Simulation summary

Crystal & Space group & Case & Method & Remark & Mean distance to the nearest neighbour [Å] & Distance between the film's outermost nuclei [Å] & Shortest distance between two atoms [Å] \\
\hline
(110) cubic RuMnNbTi surface & F4̄3m & 8.6 Å thick film & r2SCAN meta-GGA & doubtful: a missing or small moment may come from starting with too little spin, or none & 2.561 & 6.515 & 2.448 \\
(100) orthorhombic ZrCuNaTe₃ surface & Pnma & 22.1 Å thick film & r2SCAN meta-GGA & - & 2.801 & 20.00 & 2.601 \\
(010) triclinic Mo₂W₂Ta₃ surface & P1̄ & 17.9 Å thick film & r2SCAN meta-GGA & - & 2.684 & 16.68 & 2.576 \\
(010) monoclinic Al₄Cu₂Co surface & Cm & 4.1 Å thick film & DFT (PBEsol) & - & 2.461 & 2.985 & 2.147 \\